Within DFT (r2SCAN), Mg2RhGa3 (space group P6_3/mmc, no. 194) is found to have a ρλ along the worst axis of 14.5 ×10⁻¹⁶ Ω m².

La4Mg3Pd (space group P4/mmm, no. 123) was studied in DFT (r2SCAN), where its ρλ along the worst axis equals 24.8 ×10⁻¹⁶ Ω m².

Within DFT (r2SCAN), SrFe2B6 (space group Immm, no. 71) is found to have a ρλ along the worst axis of 41.6 ×10⁻¹⁶ Ω m².

YZrCu (space group Cmcm) was studied in DFT (r2SCAN), where its ρλ along the worst axis equals 45.4 ×10⁻¹⁶ Ω m².

BaMg8Ag4 (space group I4/mmm, no. 139) was studied in DFT (r2SCAN), where its ρλ along the worst axis equals 14.5 ×10⁻¹⁶ Ω m².

Within DFT (r2SCAN), CaB2C2 (space group P4/mbm) is found to have a ρλ along the worst axis of 46.2 ×10⁻¹⁶ Ω m².

LaPd3As2 (space group C2/m) was studied in DFT (r2SCAN), where its ρλ along the worst axis equals 51.1 ×10⁻¹⁶ Ω m².

Ca2FeCoB2 (space group P-4m2, no. 115) was studied in r2SCAN+rVV10, where its ρλ along the worst axis equals 48.7 ×10⁻¹⁶ Ω m².

Within DFT (r2SCAN), Sc6Bi2As (space group P-62m, no. 189) is found to have a ρλ along the worst axis of 56.6 ×10⁻¹⁶ Ω m².

Within DFT (r2SCAN), Zr5Ge2Te2 (space group Cmce, no. 64) is found to have a ρλ along the worst axis of 71.5 ×10⁻¹⁶ Ω m².

YAgO (space group P4/nmm, no. 129) was studied in DFT (r2SCAN), where its ρλ along the worst axis equals 334 ×10⁻¹⁶ Ω m².

Ni5Ga3 (space group Pbam) was studied in DFT (r2SCAN), where its ρλ along the worst axis equals 16.1 ×10⁻¹⁶ Ω m².